Computed values

crystal & system & functional & remark & result \\
\hline
gaseous IrH3⁻ & doublet, anion of: iridium trihydride & ωB97X-D3(BJ) & - & net atomic charge of iridium in the Hirshfeld scheme -0.48 e; minimum Hirshfeld atomic charge q(H) -0.26 e; most positive Hirshfeld charge on a single H atom -0.13 e; integrated spin density on the Ir atom (Hirshfeld partitioning) 1.00; minimum H atomic spin population (Hirshfeld) 0.00; maximum Hirshfeld spin population on a single H atom 0.01 \\
gaseous IrHF & name: fluorohydridoiridium & ωB97X-D3(BJ) & a ground state's spin is unsure & net atomic charge of iridium in the Hirshfeld scheme 0.29 e; net atomic charge of hydrogen in the Hirshfeld scheme -0.03 e; net atomic charge of fluorine in the Hirshfeld scheme -0.26 e; integrated spin density on the Ir atom (Hirshfeld partitioning) 1.00; integrated spin density on the H atom (Hirshfeld partitioning) 0.00; integrated spin density on the F atom (Hirshfeld partitioning) 0.00 \\
gaseous IrMe3⁺ & doublet, cation of: trimethyliridium & ωB97X-D3(BJ) & - & net atomic charge of iridium in the Hirshfeld scheme 0.60 e; Hirshfeld partial charge on each Me ligand 0.13 e; integrated spin density on the Ir atom (Hirshfeld partitioning) 0.96; spin population (Hirshfeld) of each Me ligand 0.01 \\
gaseous IrCl4 & name: iridium tetrachloride & ωB97X-D3(BJ) & - & net atomic charge of iridium in the Hirshfeld scheme 0.36 e; Hirshfeld partial charge on each chlorine atom -0.09 e; integrated spin density on the Ir atom (Hirshfeld partitioning) 1.90; Hirshfeld N$_{α}$ − N$_{β}$ for each Cl atom 0.28 \\
gaseous Ir(MeCp) & name: (methylcyclopentadienyl)iridium & ωB97X-D3(BJ) & - & net atomic charge of iridium in the Hirshfeld scheme 0.03 e; Hirshfeld charge on the MeCp ligand -0.03 e; integrated spin density on the Ir atom (Hirshfeld partitioning) 1.61; MeCp spin population (Hirshfeld) 0.39 \\
gaseous IrCp(C2H4)2⁺ & doublet, cation of: (cyclopentadienyl)bis(ethylene)iridium & ωB97X-D3(BJ) & - & net atomic charge of iridium in the Hirshfeld scheme 0.30 e; net Hirshfeld charge on the C₅H₅ ligand 0.39 e; least positive Hirshfeld charge on one ethylene ligand 0.14 e; most positive Hirshfeld charge on one ethylene ligand 0.17 e; integrated spin density on the Ir atom (Hirshfeld partitioning) 0.53; Hirshfeld spin density on the cyclopentadienyl ligand 0.23 \\
gaseous IrCp(py)⁻ & doublet, rearranged, anion of: (cyclopentadienyl)(pyridine)iridium & ωB97X-D3(BJ) & the ion is at best metastable & net atomic charge of iridium in the Hirshfeld scheme 0.08 e; integrated spin density on the Ir atom (Hirshfeld partitioning) 0.25 \\
gaseous IrO3⁻ & triplet, anion of: iridium trioxide & ωB97X-D3(BJ) & - & net atomic charge of iridium in the Hirshfeld scheme 0.28 e; Hirshfeld partial charge on each oxygen atom -0.43 e; integrated spin density on the Ir atom (Hirshfeld partitioning) 0.98; Hirshfeld N$_{α}$ − N$_{β}$ for each O atom 0.34 \\
gaseous Ir(SiH3)(CO) & name: carbonyl(silyl)iridium & ωB97X-D3(BJ) & - & net atomic charge of iridium in the Hirshfeld scheme 0.06 e; summed Hirshfeld charge of the atoms in the silyl ligand -0.02 e; net Hirshfeld charge on coordinated CO -0.04 e \\
gaseous Ir(OMe)2⁻ & triplet, anion of: dimethoxoiridium & ωB97X-D3(BJ) & - & net atomic charge of iridium in the Hirshfeld scheme -0.20 e; Hirshfeld charge per OMe ligand -0.40 e; integrated spin density on the Ir atom (Hirshfeld partitioning) 1.67; Hirshfeld spin population on each methoxy ligand 0.17 \\
gaseous IrF2Cl2 & name: dichlorodifluoroiridium & ωB97X-D3(BJ) & - & net atomic charge of iridium in the Hirshfeld scheme 0.51 e; Hirshfeld partial charge on each fluorine atom -0.18 e; Hirshfeld partial charge on each chlorine atom -0.07 e; integrated spin density on the Ir atom (Hirshfeld partitioning) 2.00; Hirshfeld N$_{α}$ − N$_{β}$ for each F atom 0.21; Hirshfeld N$_{α}$ − N$_{β}$ for each Cl atom 0.29 \\
gaseous IrO2I⁺ & doublet, cation of: iododioxoiridium & ωB97X-D3(BJ) & - & net atomic charge of iridium in the Hirshfeld scheme 0.66 e; Hirshfeld partial charge on each oxygen atom -0.10 e; net atomic charge of iodine in the Hirshfeld scheme 0.54 e; integrated spin density on the Ir atom (Hirshfeld partitioning) 0.22; Hirshfeld N$_{α}$ − N$_{β}$ for each O atom 0.04; integrated spin density on the I atom (Hirshfeld partitioning) 0.69 \\
gaseous Ir(SiH3)(CO)⁺ & doublet, rearranged, cation of: carbonyl(silyl)iridium & ωB97X-D3(BJ) & - & net atomic charge of iridium in the Hirshfeld scheme 0.31 e; integrated spin density on the Ir atom (Hirshfeld partitioning) 0.99 \\
gaseous Ir(CO)2⁺ & singlet, cation of: dicarbonyliridium & ωB97X-D3(BJ) & a ground state's spin is unsure; the ion may have a lower form & net atomic charge of iridium in the Hirshfeld scheme 0.54 e; stockholder (Hirshfeld) charge on each carbon monoxide ligand 0.23 e \\
gaseous Ir(chd) & name: (1,3-cyclohexadiene)iridium & ωB97X-D3(BJ) & - & net atomic charge of iridium in the Hirshfeld scheme -0.01 e; Hirshfeld charge on the 1,3-cyclohexadiene ligand 0.01 e; integrated spin density on the Ir atom (Hirshfeld partitioning) 0.86; Hirshfeld spin population on the 1,3-cyclohexadiene ligand 0.14 \\
gaseous IrCl2Br2 & name: dibromodichloroiridium & ωB97X-D3(BJ) & a ground state's spin is unsure & net atomic charge of iridium in the Hirshfeld scheme 0.32 e; Hirshfeld partial charge on each chlorine atom -0.14 e; Hirshfeld partial charge on each bromine atom -0.03 e; integrated spin density on the Ir atom (Hirshfeld partitioning) 0.62; Hirshfeld N$_{α}$ − N$_{β}$ for each Cl atom 0.14; Hirshfeld N$_{α}$ − N$_{β}$ for each Br atom 0.05 \\
gaseous Ir(OH)2 & name: dihydroxoiridium & ωB97X-D3(BJ) & a ground state's spin is unsure & net atomic charge of iridium in the Hirshfeld scheme 0.17 e; Hirshfeld charge per hydroxo ligand -0.09 e; integrated spin density on the Ir atom (Hirshfeld partitioning) 0.82; ρ$_{spin}$ per OH ligand (Hirshfeld) 0.09 \\
gaseous Ir(hfac)⁻ & doublet, anion of: (hexafluoroacetylacetonato)iridium & ωB97X-D3(BJ) & - & net atomic charge of iridium in the Hirshfeld scheme -0.09 e; Hirshfeld charge on the hexafluoroacetylacetonato ligand -0.91 e; integrated spin density on the Ir atom (Hirshfeld partitioning) 1.51; Hirshfeld spin population on the hexafluoroacetylacetonato ligand -0.51 \\
gaseous Ir(MeCp)(cod) & name: (1,5-cyclooctadiene)(methylcyclopentadienyl)iridium & ωB97X-D3(BJ) & - & net atomic charge of iridium in the Hirshfeld scheme 0.19 e; Hirshfeld charge on the MeCp ligand 0.01 e; Hirshfeld charge on the 1,5-cyclooctadiene ligand -0.20 e \\
gaseous IrH & name: iridium monohydride & ωB97X-D3(BJ) & - & net atomic charge of iridium in the Hirshfeld scheme 0.06 e; net atomic charge of hydrogen in the Hirshfeld scheme -0.06 e; integrated spin density on the Ir atom (Hirshfeld partitioning) 2.00; integrated spin density on the H atom (Hirshfeld partitioning) -0.01 \\
gaseous Ir(EtCp)(CO)2⁻ & doublet, anion of: dicarbonyl(ethylcyclopentadienyl)iridium & ωB97X-D3(BJ) & - & net atomic charge of iridium in the Hirshfeld scheme 0.01 e; q$_{Hirshfeld}$(EtCp) -0.45 e; lowest Hirshfeld charge on any carbonyl ligand -0.29 e; highest Hirshfeld charge on any carbonyl ligand -0.27 e; integrated spin density on the Ir atom (Hirshfeld partitioning) 0.30; Hirshfeld spin population on the ethylcyclopentadienyl ligand 0.23 \\
gaseous Ir(OAc)⁺ & doublet, cation of: (acetato)iridium & ωB97X-D3(BJ) & - & net atomic charge of iridium in the Hirshfeld scheme 0.77 e; Hirshfeld charge on the acetato ligand 0.23 e; integrated spin density on the Ir atom (Hirshfeld partitioning) 1.00; Hirshfeld spin population on the acetato ligand 0.00 \\
gaseous IrBr(CO)⁻ & doublet, anion of: bromo(carbonyl)iridium & ωB97X-D3(BJ) & - & net atomic charge of iridium in the Hirshfeld scheme -0.24 e; net atomic charge of bromine in the Hirshfeld scheme -0.46 e; net Hirshfeld charge on coordinated CO -0.31 e; integrated spin density on the Ir atom (Hirshfeld partitioning) 1.05; integrated spin density on the Br atom (Hirshfeld partitioning) 0.01; Hirshfeld spin population of the CO ligand -0.06 \\
gaseous IrMe(CO)2⁺ & doublet, cation of: dicarbonyl(methyl)iridium & ωB97X-D3(BJ) & - & net atomic charge of iridium in the Hirshfeld scheme 0.44 e; total Hirshfeld charge of the methyl group 0.09 e; stockholder (Hirshfeld) charge on each carbon monoxide ligand 0.23 e; integrated spin density on the Ir atom (Hirshfeld partitioning) 0.98; net Hirshfeld spin population (α − β) on Me 0.00; spin population per CO ligand (Hirshfeld) 0.01 \\
gaseous IrF6⁻ & triplet, anion of: iridium hexafluoride & ωB97X-D3(BJ) & - & net atomic charge of iridium in the Hirshfeld scheme 0.62 e; minimum Hirshfeld atomic charge q(F) -0.29 e; most positive Hirshfeld charge on a single F atom -0.23 e; integrated spin density on the Ir atom (Hirshfeld partitioning) 1.40; minimum F atomic spin population (Hirshfeld) 0.07; maximum Hirshfeld spin population on a single F atom 0.15 \\
gaseous Ir(acac) & name: (acetylacetonato)iridium & ωB97X-D3(BJ) & - & net atomic charge of iridium in the Hirshfeld scheme 0.05 e; Hirshfeld fragment charge q(acac) -0.05 e \\
gaseous Ir(Me-amd)(C2H4)2⁻ & doublet, anion of: (N,N'-dimethylacetamidinato)bis(ethylene)iridium & ωB97X-D3(BJ) & - & net atomic charge of iridium in the Hirshfeld scheme 0.16 e; Hirshfeld charge on the N,N'-dimethylacetamidinato ligand -0.39 e; Hirshfeld charge on each ethylene ligand -0.39 e; integrated spin density on the Ir atom (Hirshfeld partitioning) 0.84; Hirshfeld spin population on the N,N'-dimethylacetamidinato ligand 0.12; Hirshfeld spin population on each ethylene ligand 0.02 \\
gaseous Ir(allyl) & name: (allyl)iridium & ωB97X-D3(BJ) & - & net atomic charge of iridium in the Hirshfeld scheme 0.10 e; allyl ligand charge (Hirshfeld) -0.10 e \\
gaseous Ir(EtCp) & name: (ethylcyclopentadienyl)iridium & ωB97X-D3(BJ) & - & net atomic charge of iridium in the Hirshfeld scheme 0.04 e; q$_{Hirshfeld}$(EtCp) -0.04 e; integrated spin density on the Ir atom (Hirshfeld partitioning) 1.60; Hirshfeld spin population on the ethylcyclopentadienyl ligand 0.40 \\
gaseous IrO2Cl2⁻ & singlet, anion of: dichlorodioxoiridium & ωB97X-D3(BJ) & - & net atomic charge of iridium in the Hirshfeld scheme 0.35 e; Hirshfeld partial charge on each oxygen atom -0.29 e; Hirshfeld partial charge on each chlorine atom -0.38 e \\
gaseous IrF5 & name: iridium pentafluoride & ωB97X-D3(BJ) & - & net atomic charge of iridium in the Hirshfeld scheme 0.84 e; minimum Hirshfeld atomic charge q(F) -0.23 e; most positive Hirshfeld charge on a single F atom -0.10 e; integrated spin density on the Ir atom (Hirshfeld partitioning) 1.31; minimum F atomic spin population (Hirshfeld) 0.08; maximum Hirshfeld spin population on a single F atom 0.21 \\
gaseous IrOCl4⁻ & triplet, anion of: tetrachlorooxoiridium & ωB97X-D3(BJ) & - & net atomic charge of iridium in the Hirshfeld scheme 0.39 e; net atomic charge of oxygen in the Hirshfeld scheme -0.19 e; Hirshfeld partial charge on each chlorine atom -0.30 e; integrated spin density on the Ir atom (Hirshfeld partitioning) 0.96; integrated spin density on the O atom (Hirshfeld partitioning) 0.85; Hirshfeld N$_{α}$ − N$_{β}$ for each Cl atom 0.05 \\